Si(100)-(2×1) with one OH and one H on each dimer, all OH on the same side of the dimer row, etch step (*Si)2(*SiH)Si(OH) + HBr(g) → (*Si)2(*SiH)SiBr + H2O(g) (HBr replacing OH), periodic surface cell, 1.18 nm² in area by HSE06-D3(BJ)//r²SCAN+rVV10 (remark: r2SCAN+rVV10 missed its lab check on barriers; a higher saddle may lie on the way; the saddle covers only a later part of the step; the saddle covers only part of the step) → energy barrier of the back reaction from the adsorbed products 0.67 eV
normally coordinated O atom near the a-Al$_2$O$_3$/bixbyite In$_2$O$_3$(001) interface, 5.1 Å into the amorphous Al2O3 from interface 2, total charge +1, reaction: O-H → H on another O, sought towards the channel's middle by DFT-r2SCAN (remark: one path at one site in one model; not checked against measurements) → reverse energy barrier 0.37 eV
bare Mo(110) facet, reaction SiCl4 → SiCl3* + Cl* (dissociative adsorption), slab model with a 1.12 nm² lateral cell by RPBE//r²SCAN+rVV10 (remark: r2SCAN+rVV10 missed its lab check on barriers; other bonds change too) → barrier for the reverse reaction 4.58 eV
β-Si3N4(0001) with 6.0 F and 6.0 NH per nm², etch step (*N)2SiF2 + HF(g) → (*N)SiF3 + *NH (HF breaking the Si-N back bond; once the site has reacted with 1 HF; the site also has a dative bond to *NH2), 1.50 nm² cell by rev-vdW-DF2//r²SCAN+rVV10 (remark: r2SCAN+rVV10 missed its lab check on barriers; other bonds change too) → reverse activation barrier 2.07 eV
a-HfO$_2$/a-InGa$_3$Zn$_2$O$_8$ interface with a nearby oxygen vacancy, 2.6 Å into the amorphous InGa3Zn2O8 from interface 2, total charge +1, reaction: H in the O vacancy → the vacancy + H on a nearby anion by HISS (remark: one path at one site in one model; the products have a lower arrangement; not checked against measurements) → reverse energy barrier 0.46 eV, reaction energy 1.24 eV
Si$_{0.5}$Ge$_{0.5}$(100)-2×1 capped with one Cl per dimer atom, etch step (*Si)SiCl3 + HCl(g) → *SiH + SiCl4(g) (HCl breaking the last Si-Si back bond; once the site has reacted with 2 Cl2), periodic surface cell, 1.22 nm² in area by rev-vdW-DF2//r²SCAN+rVV10 (remark: r2SCAN+rVV10 missed its lab check on barriers; a barrierless path may exist; a higher saddle may lie on the way; includes the strain of a crowded layer; one random arrangement of the alloy; other bonds change too; the saddle covers only a later part of the step; the saddle covers only part of the step) → energy barrier of the back reaction from the adsorbed products 2.61 eV
Si dangling bond (three C back bonds) near the interface of SiO$_2$ with the polar faces of 4H-SiC, 0.8 Å into the 4H-SiC from interface 1, the Si face, (0001), of 4H-SiC against SiO2, total charge -1, reaction: Si-H → H in one of that atom's back bonds by DFT-r2SCAN (remark: one path at one site in one model; the bonds that change differ from those named; the same calculation in HSE06 missed its lab check) → reverse energy barrier 0.32 eV
silicon dangling bond with two O back-bonds and one Si back-bond near the SiO$_2$/Si(001) interface (model no. 2), 0.9 Å into the amorphous SiO2 from interface 1, total charge 0, reaction: Si-H + H2O → Si-OH + H2 by RPBE (remark: one path at one site in one model; the products have a lower arrangement; not checked against measurements) → reverse energy barrier 1.23 eV, reaction energy 0.34 eV
intact In–O bond close to the interface between amorphous SiO$_2$ and the amorphous InGaZnO$_4$ beneath it (model 2), 0.4 Å into the amorphous SiO2 from interface 1, total charge 0, reaction: In-O + H2O → In-OH + H-O by RPBE (remark: one path at one site in one model; the bonds that change differ from those named; an end point may not be fully relaxed; the path dips below its end; not checked against measurements) → reverse energy barrier 0.09 eV
unsaturated bond on a Si atom bonded to three N atoms, close to the interface of Si$_3$N$_4$ on the polar faces of Al$_{0.25}$Ga$_{0.75}$N, 5.1 Å into the amorphous Si3N4 from interface 2, the N face, (000-1), of Al0.25Ga0.75N against Si3N4, total charge 0, reaction: Si• + HF → Si-F + H by RPBE (remark: one path at one site in one model; a higher saddle may be missing; more than one step, with one saddle converged; not checked against measurements) → reverse energy barrier 0.37 eV
Si dangling bond with one Ge, one O and one Si neighbour near the interface of HfO$_2$/SiO$_2$ on (001)-oriented Si$_{0.75}$Ge$_{0.25}$ strained to Si, 0.6 Å into the Si0.75Ge0.25 from interface 1, the upper (001) face of Si0.75Ge0.25 against SiO2, total charge 0, reaction: Si• + NH3 → Si-NH2 + H by DFT-HSE06 (remark: one path at one site in one model; the bonds that change differ from those named; the released atom ends up bonded, not free; the products have a lower arrangement; not checked against measurements) → reverse energy barrier 0.23 eV
a-ZrO$_2$/a-SiO$_2$ interface with a nearby oxygen vacancy, 0.3 Å into the amorphous ZrO2 from interface 1, total charge 0, reaction: the O vacancy + H2 → 2 H on its cations by HISS (remark: one path at one site in one model; the H2 is bound to the site; not checked against measurements) → reverse energy barrier 1.49 eV
otherwise clean 2×1-reconstructed Ge(001) with the first atom's dimer partner replaced by one C atom, reaction H* + H* → H2(g) (recombinative desorption) at neighbouring atoms of two dimers in one row (Ge-H and Ge-H), slab model with a 2.56 nm² lateral cell by RPBE//r²SCAN+rVV10 (remark: r2SCAN+rVV10 missed its lab check on barriers; a spin crossing wasn't calculated; a structure isn't fully relaxed; its electronic state is in doubt) → reverse barrier height with respect to the products in their adsorbed state 0.51 eV
fluorinated rutile GeO2(110), with 5.6 terminal F and 5.6 bridging F per nm², etch step *GeF2 + HCl(g) → *GeF2-Cl + H (on 1 O) (HCl splitting its H-Cl bond), at a site with one Ge that starts bonded to O at 1.84, O at 1.84, O at 1.86, O at 1.86, F at 1.92 and F at 1.92 Å, 1.07 nm² cell by RPBE//r²SCAN+rVV10 (remark: not checked against measurements; other bonds change too; sensitive to the slab's thickness; the product isn't quite the equation's) → reverse activation barrier 0.11 eV
silanol-terminated SiO$_2$(101) in the α-cristobalite structure, α$_{OH}$ = 4.9 OH/nm² (single silanols only), reaction O-SiH2(NHtBu)* + NH3 → O-SiH2(NH2)* + tBuNH2 (co-reactant's ligand exchange; following O-H* + SiH2(NHtBu)2 → O-SiH2(NHtBu)* + tBuNH2; the grafted Si is bonded to one O of the surface), slab model with a 1.63 nm² lateral cell by ωB97M-V//r²SCAN+rVV10 (remark: r2SCAN+rVV10 missed its lab check on barriers; a higher saddle may lie on the way; a lower path may exist; the by-product is still bonded) → reverse barrier height with respect to the products in their adsorbed state 0.29 eV
a-HfO$_2$/a-In$_2$O$_3$ interface with a nearby oxygen vacancy, 1.6 Å into the amorphous In2O3 from interface 2, total charge 0, reaction: the O vacancy + H2 → 2 H on its cations by DFT-HSE06 (remark: one path at one site in one model; may include a change elsewhere in the stack; not checked against measurements) → reverse energy barrier 0.87 eV